Computed values

Compound, Symmetry, Case, Method, Surface energy [J/m2]
SbAsSe3, P21/m, "(012) surface, ending in half a plane of Se over As", r2SCAN+rVV10, 0.24
PdGa(100) surface, P2₁3, terminated by PdGa over PdGa, r²SCAN, 1.18
tetragonal scheelite bismuth vanadate(101) surface, -, terminated by Bi over O, r²SCAN, 0.44
K₃SmAs₂S₈(110) surface, C2/c, terminated by half a layer of K over As, r2SCAN+rVV10, 0.45
AgCu₂SbTe₄(101) surface, I4̄2m, terminated by half a layer of Ag over Te, r2SCAN+rVV10, 0.46
TlCu₂S₂(103) surface, I4/mmm, terminated by Cu over S, r²SCAN, 0.32
BaGa₂As₂(121) surface, P2₁/c, terminated by Ga over Ga and BaGaAs, r2SCAN+rVV10, 0.59
TaFeRu₂(111) surface, Fm3̄m, terminated by half a layer of Fe over Ru, r²SCAN, 3.12
DyAgPb(101̄0) surface, P6₃mc, terminated by half a layer of Dy over AgPb, r²SCAN, 1.26
NaUO2(BO3), Pbcm, "(100) surface, ending in Na over O", r²SCAN, 0.40
full-Heusler Ni₂HfSn(100) surface, -, terminated by half a layer of Ni over HfSn, r²SCAN, 2.06
Al₂BiAs(110) surface, I4̄2d, terminated by Al over BiAs, r2SCAN+rVV10, 0.73
La₂Al₂Ge₃(010) surface, C2/m, terminated by La₂Al₂Ge₃ over La₂Al₂Ge₃, r²SCAN, 1.03
Ca₂MgPt₂(001) surface, Immm, terminated by Ca over MgPt₂, r²SCAN, 0.85
AgRu₂(P₂O₇)₂(001) surface, P1̄, terminated by half a layer of AgRu over O, r²SCAN, 1.27
AgCd₂AlS₄(101) surface, I4̄2m, terminated by half a layer of Ag over S, r²SCAN, 0.50